First-principles data

| Formula | Space group | System | lab value | Method | Remark | Theoretical band gap E<sub>g</sub> [eV] |
|---|---|---|---|---|---|---|
| monoclinic ZnWO<sub>4</sub> | - | at a pressure of 20 GPa | - | DSH | - | 5.20 |
| orthorhombic BaAgNaSe<sub>2</sub> | Cmme | keeping the BaAgCuSe<sub>2</sub> lattice | - | r2SCAN meta-GGA | - | 1.61 |
| tetragonal Pd<sub>6</sub>IrPt | P4/mmm | - | - | DFT (PBEsol) | - | 0.00 |
| B19 VPt | Pmma | +3.6% uniaxial strain along [100] | - | TM | - | 0.00 |
| trigonal PdNi<sub>8</sub>CuSn<sub>2</sub> | P3m1 | - | - | AM05 | - | 0.00 |
| rhombohedral Mg<sub>6</sub>S<sub>5</sub>Te | R3 | - | - | HSE06 hybrid DFT | - | 3.68 |
| rhombohedral NaYCl<sub>2</sub>Br<sub>2</sub> | R3m | - | - | HSE06@PBE | - | 5.26 |
| trigonal NbMo<sub>3</sub>Se<sub>6</sub>Te<sub>2</sub> | P3m1 | at a pressure of 2 GPa | - | r2SCAN+D3(BJ) | - | 0.00 |
| hexagonal PbTe | P6<sub>3</sub>/mmc | starting from the NiAs-type structure | PbTe (rock-salt, Fm-3m): band gap = 0.3 eV | HSE06 hybrid DFT | - | 0.40 |
| orthorhombic SnPSe | Pnna | - | - | N12-SX | - | 1.96 |
| Sc2BiSbS6 | Cm | on the lattice of Sc2BiSbSe6 | - | DD-RSH-CAM | - | 2.14 |
| cubic BaRhSi | P2<sub>1</sub>3 | - | - | PBEsol+DMFT | - | 0.00 |
| cubic VMo<sub>3</sub> | Fm-3m | at a pressure of 2.5 GPa | - | HISS | - | 0.00 |
| orthorhombic Cd<sub>6</sub>MgZnS<sub>6</sub>Se<sub>2</sub> | Fmm2 | ε<sub>biax</sub> = +1.2% in the (010) plane | - | M06-SX | - | 2.10 |
| tetragonal In<sub>2</sub>B<sub>3</sub>N<sub>5</sub> | I-4m2 | at a pressure of 4 GPa | - | HSE06 hybrid DFT | - | 1.74 |
| rhombohedral CsTiS<sub>2</sub> | R3m | - | - | HSE06 hybrid DFT | doubtful | 1.68 |
| MgZn4Se4Te | R3m | on the lattice of CdZn4Se4Te | - | HSE06 hybrid DFT | - | 1.31 |
| BaScAgSe3 | P21/m | +1.6% biaxial strain in the (001) plane, other dimensions held | - | SCAN0 | - | 2.47 |
| cubic SmIr<sub>3</sub>B | Pm-3m | ε<sub>biax</sub> = -1.5% in the (001) plane | - | r2SCAN meta-GGA | - | 0.00 |
| tetragonal Rh<sub>6</sub>AgAuZn<sub>4</sub> | I4/mmm | - | - | r2SCAN+rVV10 | - | 0.00 |
| cubic Hf<sub>2</sub>CoMg | F-43m | - | - | HSE06 hybrid DFT | - | 0.00 |
| tetragonal SrCrS<sub>2</sub> | P4/nmm | - | - | r2SCAN meta-GGA | - | 0.00 |
| cubic NbRu<sub>2</sub>Mg | Fm-3m | - | - | HSE12 | - | 0.00 |
| hexagonal Co<sub>3</sub>Pd | P6<sub>3</sub>/mmc | magnetic ordering: ferromagnetic | - | v2-sregTM | - | 0.00 |